Calculated properties

At the r2SCAN+rVV10 level, NaSnP (R3m) shows a cell volume per atom of 26 Å^3/atom.